Compound & System & Theory & Remark & Vacuum potential energy step change from the unmodified surface, relative to the deep-slab potential [eV] \\
\hline
initially bare m-HfO$_{2}$(-111) after substitution of 6.9 O/nm² by 2 Br per O removed & 1.31 nm² supercell & RPBE//r²SCAN+rVV10 & a rebuilt layer, which a real surface needn't reach & 1.99 \\
silicon (100) surface, initially bare with p(2×2) buckled dimers, with 8.5 × 10¹⁴ F atoms/cm² adsorbed & 1.18 nm² supercell & r²SCAN+rVV10 & a rebuilt layer, which a real surface needn't reach; this method missed its lab check on level shifts & 1.20 \\